Compound; Symmetry; Functional; Remark; ΔE_f [eV/atom]
Ga3Al3As2PSb3; P31m; PBE; -; -0.27
orthorhombic TaVNbWO8; Imm2; PBE; doubtful: it includes the strain energy of another functional's geometry; -2.41